Calculated properties

According to transition-state theory on rev-vdW-DF2//r2SCAN+rVV10, tetrakis(dimethylamido)hafnium adsorbed on a full inhibitor layer of (dimethylamino)trimethylsilane (bound by SiMe3(NMe2) + H* → SiC3H9* + C2H7N; 0.7 per nm²) on methylated amorphous SiO₂ with 2.8 Si-CH₃/nm² and 1.4 OH/nm² (model of SiOCH) (1.45 nm² cell) (remark: not checked against measurements; one patch of a glass that a learned potential made; the slab may have a lower form; with estimated vibrations) has an Arrhenius activation energy Ea,des for desorption of the intact molecule, T = 250 °C of 0.66 eV, a lg(k_des/s⁻¹), molecular desorption, T = 150 °C of 11.3 and a lg(k_des/s⁻¹), molecular desorption, T = 250 °C of 12.8.